Computed values

[DFT-r2SCAN] Ag-Sn compound Ag5Sn2 (#2), +1.6% biaxial strain in the (010) plane: volume per atom = 19.7 Å³/atom
[PBEsol+D3(BJ)] tin zinc selenide SnZnSe2 (#156): volume per atom = 25.3 Å³/atom